DFT results

We ran transition-state theory on r2SCAN+rVV10 on the reaction OH* + CF3COOH → O2CCF3* + H2O on methylated a-SiO2 representing SiOCH, with surface densities of 2.8 nm⁻² for Si-CH3 and 1.4 nm⁻² for OH (1.45 nm² supercell, gas pressure 10 Pa) (remark: this method missed its lab check on sticking probabilities; one patch of a glass that a learned potential made; the slab may have a lower form) and found that its log10 of the net rate per site in s⁻¹, ignoring competing reactions (150 °C) is -4.3, its log10 of the net rate per site in s⁻¹, ignoring competing reactions (250 °C) is -3.8, its log10 of the net rate per site in s⁻¹, ignoring competing reactions (350 °C) is -3.3 and its log10 of the net rate per site in s⁻¹, ignoring competing reactions (450 °C) is -3.0. We ran transition-state theory on r2SCAN+rVV10 on the reaction butanal → butanal* (bound by its C and its O) on non-crystalline Al2O3 with 7.2 surface OH groups per square nanometer (1.11 nm² supercell, gas pressure 10 Pa) (remark: this method missed its lab check on sticking probabilities; includes a surface proton's move; one patch of a glass that a learned potential made; the product can fall back, so it assumes a further step that takes 1 s; the product is barely a minimum; the slab has a lower form; with estimated vibrations) and found that its log10 of the net rate per site in s⁻¹, ignoring competing reactions (150 °C) is -9.0, its log10 of the net rate per site in s⁻¹, ignoring competing reactions (250 °C) is -10.0, its log10 of the net rate per site in s⁻¹, ignoring competing reactions (350 °C) is -10.8 and its log10 of the net rate per site in s⁻¹, ignoring competing reactions (450 °C) is -11.4. When the reaction HfCl4 → HfCl3* + Cl* at a full inhibitor layer of ethanol (bound by EtOH → C2H5O* + ½ H2; 5.7 per nm²), less one molecule per cell, on bare Ru(0001) (1.57 nm² cell, gas at 10 Pa) is calculated with transition-state theory on optB88-vdW//r2SCAN+rVV10 (remark: not checked against measurements; a higher saddle may lie on the way; an unconfirmed saddle; the inhibitors move aside, over an unknown barrier; with estimated vibrations), the log10 of the net rate per site in s⁻¹, ignoring competing reactions (150 °C) is 4.1, the log10 of the net rate per site in s⁻¹, ignoring competing reactions (250 °C) is 4.0 and the log10 of the net rate per site in s⁻¹, ignoring competing reactions (350 °C) is 3.7. When the reaction O-H* + Hf(NMe2)4 → O-Hf(NMe2)3* + HNMe2 (Hf(NMe2)4 = tetrakis(dimethylamido)hafnium) at a full inhibitor layer of benzenethiol (bound by PhSH + OH* → C6H5S* + H2O; 4.2 per nm²), less one molecule per cell, on non-crystalline HfO2 with 6.7 surface OH groups per square nanometer (1.19 nm² supercell, gas pressure 10 Pa) is calculated with transition-state theory on r2SCAN+rVV10 (remark: not checked against measurements; a surface atom is drawn up, over an unknown barrier; from a constrained structure, not a true saddle; one patch of a glass that a learned potential made; the separated products may be too high; with estimated vibrations), the log10 of the net rate per site in s⁻¹, ignoring competing reactions (150 °C) is -13.8, the log10 of the net rate per site in s⁻¹, ignoring competing reactions (250 °C) is -12.2 and the log10 of the net rate per site in s⁻¹, ignoring competing reactions (350 °C) is -11.1. When the reaction N-H* + MoCl5 → N-MoCl4* + HCl at a full inhibitor layer of butanoic acid (bound by nPrCOOH + NH2* → C4H7O2* + NH3; 4.3 per nm²), less one molecule per cell, on amorphous Si3N4 with 4.3 NH2 and 4.3 NH per nm² (1.16 nm² cell, gas at 10 Pa) is calculated with transition-state theory on optB88-vdW//r2SCAN+rVV10 (remark: not checked against measurements; from a constrained structure, not a true saddle; its edge-sharing tetrahedra may be unusually reactive; one patch of a glass that a learned potential made; the separated products may be too high; the slab has a lower form; the true top may be higher; with estimated vibrations), the log10 of the net rate per site in s⁻¹, ignoring competing reactions (250 °C) is -4.7, the log10 of the net rate per site in s⁻¹, ignoring competing reactions (400 °C) is -3.7 and the log10 of the net rate per site in s⁻¹, ignoring competing reactions (550 °C) is -3.3. We ran transition-state theory on rev-vdW-DF2//r2SCAN+rVV10 on the reaction [C6H5N]H* + Ta(NtBu)(NMe2)3 → [C6H5N]Ta(NtBu)(NMe2)2* + HNMe2 (Ta(NtBu)(NMe2)3 = (tert-butylimido)tris(dimethylamido)tantalum) at a full inhibitor layer of aniline (bound by aniline → C6H6N* + ½ H2; 2.0 per nm²) on bare W(110) (1.48 nm² cell, gas at 10 Pa) (remark: not checked against measurements; with estimated vibrations) and found that its log10 of the net rate per site in s⁻¹, ignoring competing reactions (150 °C) is -6.0, its log10 of the net rate per site in s⁻¹, ignoring competing reactions (250 °C) is -6.2 and its log10 of the net rate per site in s⁻¹, ignoring competing reactions (350 °C) is -6.3. When the reaction Ru(chd)(CO)3 → Ru(chd)(CO)2* + CO* (Ru(chd)(CO)3 = tricarbonyl(1,3-cyclohexadiene)ruthenium) at a full inhibitor layer of butanethiol (bound by BuSH → C4H9S* + ½ H2; 5.6 per nm²), less one molecule per cell, on bare TiN(100) (1.78 nm² cell, gas at 10 Pa) is calculated with transition-state theory on rev-vdW-DF2//r2SCAN+rVV10 (remark: not checked against measurements; an upper limit; from a constrained structure, not a true saddle; the final products' energy is unknown; the inhibitors move aside, over an unknown barrier; the reference layer relaxed to a lower form; the true top may be higher; with estimated vibrations), the log10 of the net rate per site in s⁻¹, ignoring competing reactions (150 °C) is -30.2, the log10 of the net rate per site in s⁻¹, ignoring competing reactions (250 °C) is -24.9 and the log10 of the net rate per site in s⁻¹, ignoring competing reactions (350 °C) is -21.4. We ran transition-state theory on optB88-vdW//r2SCAN+rVV10 on the reaction BuCN → C5H8N* + H* (by C-H scission; BuCN = pentanenitrile) on bare Cu(111) (0.88 nm² cell, gas at 10 Pa) (remark: r2SCAN+rVV10 missed its lab check on sticking probabilities; assumes that the H is carried off) and found that its log10 of the net rate per site in s⁻¹, ignoring competing reactions (150 °C) is -4.2, its log10 of the net rate per site in s⁻¹, ignoring competing reactions (250 °C) is -3.4, its log10 of the net rate per site in s⁻¹, ignoring competing reactions (350 °C) is -2.7 and its log10 of the net rate per site in s⁻¹, ignoring competing reactions (450 °C) is -2.3. We ran transition-state theory on r2SCAN+rVV10 on the reaction Ru(EtCp)2 → Ru(EtCp)* + EtCp* (Ru(EtCp)2 = bis(ethylcyclopentadienyl)ruthenium) at a full inhibitor layer of butanal (bound by butanal → C4H7O* + ½ H2; 6.1 per nm²) on bare Co(0001) (1.47 nm² cell, gas at 10 Pa) (remark: not checked against measurements; a structure isn't fully relaxed; a surface atom is drawn up, over an unknown barrier; from a constrained structure, not a true saddle; the final products' energy is unknown; the top may be a constrained point on the way into the layer; with estimated vibrations) and found that its log10 of the net rate per site in s⁻¹, ignoring competing reactions (150 °C) is -55.7, its log10 of the net rate per site in s⁻¹, ignoring competing reactions (250 °C) is -45.3 and its log10 of the net rate per site in s⁻¹, ignoring competing reactions (350 °C) is -38.2. We ran transition-state theory on optB88-vdW//r2SCAN+rVV10 on the reaction [C5H13O2Si]* + Ru(EtCp)2 → EtCp* + [C5H13O2Si]Ru(EtCp)* (Ru(EtCp)2 = bis(ethylcyclopentadienyl)ruthenium) at a full inhibitor layer of trimethoxy(propyl)silane (bound by Si(nPr)(OMe)3 → SiC5H13O2* + CH2O* + ½ H2; 2.0 per nm²) on clean molybdenum (110) surface (1.54 nm² supercell, gas pressure 10 Pa) (remark: not checked against measurements; from a constrained structure, not a true saddle; the final products' energy is unknown; with estimated vibrations) and found that its log10 of the net rate per site in s⁻¹, ignoring competing reactions (150 °C) is -37.8, its log10 of the net rate per site in s⁻¹, ignoring competing reactions (250 °C) is -30.9 and its log10 of the net rate per site in s⁻¹, ignoring competing reactions (350 °C) is -26.2.